Simulation summary

crystal & case & theory & remark & result \\
\hline
(001)-oriented monoclinic HfO2 with an aminated surface of 3.8 NH2 bridges and 3.8 OH bridges per nm² & reaction O-H* + HfCl4 → O-HfCl3* + HCl at a full inhibitor layer of aniline (bound by aniline + NH2* → C6H6N* + NH3; 3.8 per nm²), 1.06 nm² supercell, gas pressure 10 Pa & transition-state theory on ωB97M-V//r2SCAN+rVV10 & not checked against measurements; from a constrained structure, not a true saddle; the slab has a lower form; the true top may be higher; with estimated vibrations & log10 of the net rate per site in s⁻¹ at 150 °C, ignoring competing reactions -15.9; log10 of the net rate per site in s⁻¹ at 250 °C, ignoring competing reactions -12.2; log10 of the net rate per site in s⁻¹ at 350 °C, ignoring competing reactions -10.3 \\
W(110) (clean surface) & reaction [C6H6N]* + MoF6 → F* + [C6H6N]MoF5* at a full inhibitor layer of aniline (bound by aniline → C6H6N* + ½ H2; 2.7 per nm²), 1.48 nm² supercell, gas pressure 10 Pa & transition-state theory on rev-vdW-DF2//r2SCAN+rVV10 & not checked against measurements; an unconfirmed saddle; the product can fall back, so it assumes a further step that takes 1 s; with estimated vibrations & log10 of the net rate per site in s⁻¹ at 250 °C, ignoring competing reactions -2.7; log10 of the net rate per site in s⁻¹ at 400 °C, ignoring competing reactions -2.3; log10 of the net rate per site in s⁻¹ at 550 °C, ignoring competing reactions -3.7 \\
amorphous SiO2 with 4.1 OH/nm² & reaction C2F3O2* + H2O → CF3COOH + OH* at a full inhibitor layer of CF3COOH (bound by CF3COOH + OH* → C2O2F3* + H2O; 3.4 per nm²), 1.45 nm² supercell, gas pressure 10 Pa & transition-state theory on optB88-vdW//r2SCAN+rVV10 & r2SCAN+rVV10 missed its lab check on layers' densities and losses; an unconfirmed saddle; one patch of a glass that a learned potential made; the loss may only thin the layer; the slab has a lower form; with estimated vibrations & log10 of the net rate per site in s⁻¹ at 150 °C, ignoring competing reactions -0.3; log10 of the net rate per site in s⁻¹ at 250 °C, ignoring competing reactions 0.4; log10 of the net rate per site in s⁻¹ at 350 °C, ignoring competing reactions 0.9; log10 of the net rate per site in s⁻¹ at 450 °C, ignoring competing reactions 1.3 \\
Ru(0001) (clean surface) & reaction Ru(tmm)(CO)3 → Ru(tmm)(CO)2* + CO* (Ru(tmm)(CO)3 = tricarbonyl(trimethylenemethane)ruthenium) at a full inhibitor layer of 1-octanethiol (bound by OctSH → C8H17S* + ½ H2; 5.7 per nm²), less one molecule per cell,, 1.57 nm² supercell, gas pressure 10 Pa & transition-state theory on optB88-vdW//r2SCAN+rVV10 & not checked against measurements; from a constrained structure, not a true saddle; the inhibitors move aside, over an unknown barrier; the reference layer relaxed to a lower form; the top may be a constrained point on the way into the layer; with estimated vibrations & log10 of the net rate per site in s⁻¹ at 150 °C, ignoring competing reactions -11.5; log10 of the net rate per site in s⁻¹ at 250 °C, ignoring competing reactions -9.7; log10 of the net rate per site in s⁻¹ at 350 °C, ignoring competing reactions -8.4 \\
Si(100)-(2×1), with one NH2 and one H on each dimer, and every NH2 on the same side of the row & reaction Si-H* + Ru(tmm)(CO)3 → Si-Ru(CO)3(tmm·H)* (Ru(tmm)(CO)3 = tricarbonyl(trimethylenemethane)ruthenium) at a full inhibitor layer of butanethiol (bound by BuSH + NH2* → C4H9S* + NH3; 3.4 per nm²), less one molecule per cell,, 1.18 nm² cell, gas at 10 Pa & transition-state theory on HSE06-D3(BJ)//r2SCAN+rVV10 & not checked against measurements; its electronic state is in doubt; the product can fall back, so it assumes a further step that takes 1 s; with estimated vibrations & log10 of the net rate per site in s⁻¹ at 150 °C, ignoring competing reactions -14.6; log10 of the net rate per site in s⁻¹ at 250 °C, ignoring competing reactions -12.3; log10 of the net rate per site in s⁻¹ at 350 °C, ignoring competing reactions -12.3 \\
bare Mo(110) & reaction MoO2Cl2 → MoO2Cl2* (between the inhibitors) at a full inhibitor layer of butanethiol (bound by BuSH → C4H9S* + ½ H2; 5.9 per nm²), less one molecule per cell,, 1.54 nm² cell, gas at 10 Pa & transition-state theory on r2SCAN+rVV10 & not checked against measurements; from a constrained structure, not a true saddle; the adsorbed precursor is ionized, so this holds only at about one per cell; the top may be a constrained point on the way into the layer; with estimated vibrations & log10 of the net rate per site in s⁻¹ at 250 °C, ignoring competing reactions 3.9; log10 of the net rate per site in s⁻¹ at 400 °C, ignoring competing reactions 3.1; log10 of the net rate per site in s⁻¹ at 550 °C, ignoring competing reactions 2.6 \\
hydroxylated m-ZrO2(-111) with 4.5 bridging OH/nm² & reaction [C5H7O2]* + Zr(NMe2)4 → NMe2* + [C5H7O2]Zr(NMe2)3* (Zr(NMe2)4 = tetrakis(dimethylamido)zirconium) at a full inhibitor layer of acetylacetone (enol) (bound by Hacac + OH* → C5H7O2* + H2O; 3.0 per nm²), 1.33 nm² supercell, gas pressure 10 Pa & transition-state theory on rev-vdW-DF2//r2SCAN+rVV10 & not checked against measurements; a higher saddle may lie on the way; an unconfirmed saddle; other bonds change too; the product can fall back, so it assumes a further step that takes 1 s; with estimated vibrations & log10 of the net rate per site in s⁻¹ at 150 °C, ignoring competing reactions -43.5; log10 of the net rate per site in s⁻¹ at 250 °C, ignoring competing reactions -39.3; log10 of the net rate per site in s⁻¹ at 350 °C, ignoring competing reactions -36.4 \\
Cu(111) (clean surface) & reaction [C6H6N]* + TiBr4 → Br* + [C6H6N]TiBr3 at a full inhibitor layer of aniline (bound by aniline → C6H6N* + ½ H2; 5.4 per nm²), less one molecule per cell,, 1.48 nm² supercell, gas pressure 10 Pa & transition-state theory on optB88-vdW//r2SCAN+rVV10 & not checked against measurements; a lower path may exist; from a constrained structure, not a true saddle; the top may be a constrained point on the way into the layer; with estimated vibrations & log10 of the net rate per site in s⁻¹ at 250 °C, ignoring competing reactions -11.3; log10 of the net rate per site in s⁻¹ at 400 °C, ignoring competing reactions -8.8; log10 of the net rate per site in s⁻¹ at 550 °C, ignoring competing reactions -7.2 \\
bare Co(0001) & reaction RuCp2 → C10H9Ru* + H* (by C-H scission; RuCp2 = bis(cyclopentadienyl)ruthenium), 0.84 nm² cell, gas at 10 Pa & transition-state theory on optB88-vdW//r2SCAN+rVV10 & r2SCAN+rVV10 missed its lab check on sticking probabilities; a higher saddle may lie on the way; assumes that the H is carried off; crowded by its periodic images; the adsorbed molecule has a nearly broken bond; with estimated vibrations & log10 of the net rate per site in s⁻¹ at 150 °C, ignoring competing reactions 3.6; log10 of the net rate per site in s⁻¹ at 250 °C, ignoring competing reactions 4.1; log10 of the net rate per site in s⁻¹ at 350 °C, ignoring competing reactions 4.0; log10 of the net rate per site in s⁻¹ at 450 °C, ignoring competing reactions 3.7 \\
4H-SiC(0001), with one H on each top Si atom & reaction Si-H* + MoCl5 → Si-MoCl4* + HCl, 0.98 nm² cell, gas at 10 Pa & transition-state theory on r2SCAN+rVV10 & this method missed its lab check on sticking probabilities; from a constrained structure, not a true saddle; on the hexagonally stacked one of this polytype's two terraces; with estimated vibrations & log10 of the net rate per site in s⁻¹ at 150 °C, ignoring competing reactions -19.7; log10 of the net rate per site in s⁻¹ at 250 °C, ignoring competing reactions -16.1; log10 of the net rate per site in s⁻¹ at 350 °C, ignoring competing reactions -13.7; log10 of the net rate per site in s⁻¹ at 450 °C, ignoring competing reactions -11.8 \\
amorphous Si3N4 with 4.3 NH2 and 4.3 NH per nm² & reaction [C8H17O3P]H* + MoO2Cl2 → [C8H17O3P]MoO2Cl* + HCl at a full inhibitor layer of octylphosphonic acid (bound by OctPO3H2 + NH2* → PC8H18O3* + NH3; 4.3 per nm²), less one molecule per cell,, 1.16 nm² cell, gas at 10 Pa & transition-state theory on HSE06-D3(BJ)//r2SCAN+rVV10 & not checked against measurements; a chelated product may be lower; an unconfirmed saddle; its edge-sharing tetrahedra may be unusually reactive; one patch of a glass that a learned potential made; the reference layer relaxed to a lower form; the separated products may be too high; the slab has a lower form; with estimated vibrations & log10 of the net rate per site in s⁻¹ at 250 °C, ignoring competing reactions -0.5; log10 of the net rate per site in s⁻¹ at 400 °C, ignoring competing reactions -0.6; log10 of the net rate per site in s⁻¹ at 550 °C, ignoring competing reactions -0.6 \\
Si0.5Ge0.5(100) carrying OH on the Si and H on the Ge of each dimer, alternately on either side of the row & reaction Ge-H* + Hf(NMe2)4 → Ge-Hf(NMe2)3* + HNMe2 (Hf(NMe2)4 = tetrakis(dimethylamido)hafnium), 1.22 nm² supercell, gas pressure 10 Pa & transition-state theory on rev-vdW-DF2//r2SCAN+rVV10 & this method missed its lab check on sticking probabilities; one random arrangement of the alloy; with estimated vibrations & log10 of the net rate per site in s⁻¹ at 150 °C, ignoring competing reactions -2.5; log10 of the net rate per site in s⁻¹ at 250 °C, ignoring competing reactions -3.3; log10 of the net rate per site in s⁻¹ at 350 °C, ignoring competing reactions -3.8; log10 of the net rate per site in s⁻¹ at 450 °C, ignoring competing reactions -4.1 \\
model native oxide of Cu: Cu2O(100), bridging OH coverage 5.6 per nm² & reaction O-H* + HfCl4 → O-HfCl3* + HCl at a full inhibitor layer of 3-hexyne (bound by hexyne + H* → C6H11*; 2.8 per nm²), 1.43 nm² supercell, gas pressure 10 Pa & transition-state theory on r2SCAN+rVV10 & not checked against measurements; a higher saddle may lie on the way; an unconfirmed saddle; the rate leaves out the wait in a deeper state, so may be far too fast; with estimated vibrations & log10 of the net rate per site in s⁻¹ at 150 °C, ignoring competing reactions 3.2; log10 of the net rate per site in s⁻¹ at 350 °C, ignoring competing reactions 4.0 \\
bare cubic TaN(100), distorted & reaction [C2H5O]* + Hf(NMe2)4 → NMe2* + [C2H5O]Hf(NMe2)3 (Hf(NMe2)4 = tetrakis(dimethylamido)hafnium) at a full inhibitor layer of ethanol (bound by EtOH → C2H5O* + ½ H2; 7.8 per nm²), less one molecule per cell,, 1.54 nm² supercell, gas pressure 10 Pa & transition-state theory on optB88-vdW//r2SCAN+rVV10 & not checked against measurements; a structure isn't fully relaxed; from a constrained structure, not a true saddle; its electronic state is in doubt; the final products' energy is unknown; the ideal slab's distortion is peculiar to this cell; with estimated vibrations & log10 of the net rate per site in s⁻¹ at 150 °C, ignoring competing reactions -58.9; log10 of the net rate per site in s⁻¹ at 250 °C, ignoring competing reactions -49.3; log10 of the net rate per site in s⁻¹ at 350 °C, ignoring competing reactions -42.8 \\
bare TiN(100) slab & reaction [C8H17O3P]H* + Ru(EtCp)2 → [C8H17O3P]Ru(EtCp)* + EtCpH (Ru(EtCp)2 = bis(ethylcyclopentadienyl)ruthenium) at a full inhibitor layer of octylphosphonic acid (bound by OctPO3H2 → PC8H18O3* + ½ H2; 5.0 per nm²), less one molecule per cell,, 1.78 nm² supercell, gas pressure 10 Pa & transition-state theory on r2SCAN+rVV10 & not checked against measurements; a lower path may exist; from a constrained structure, not a true saddle; its electronic state is in doubt; the final products' energy is unknown; with estimated vibrations & log10 of the net rate per site in s⁻¹ at 150 °C, ignoring competing reactions -84.2; log10 of the net rate per site in s⁻¹ at 250 °C, ignoring competing reactions -68.3; log10 of the net rate per site in s⁻¹ at 350 °C, ignoring competing reactions -57.5 \\
bare C54 TiSi2(001) surface & reaction Hf(NMe2)4 → C8H23HfN4* + H* (by C-H scission; Hf(NMe2)4 = tetrakis(dimethylamido)hafnium) at a full inhibitor layer of ethanol (bound by EtOH → C2H5O* + H*; 5.1 per nm²), less one molecule per cell,, 1.57 nm² supercell, gas pressure 10 Pa & transition-state theory on optB88-vdW//r2SCAN+rVV10 & not checked against measurements; a lower path may exist; a product has no bond to the surface, and might desorb; assumes that the H is carried off; the inhibitors move aside, over an unknown barrier; the slab has a lower form; with estimated vibrations & log10 of the net rate per site in s⁻¹ at 150 °C, ignoring competing reactions -16.7; log10 of the net rate per site in s⁻¹ at 250 °C, ignoring competing reactions -14.9; log10 of the net rate per site in s⁻¹ at 350 °C, ignoring competing reactions -13.7 \\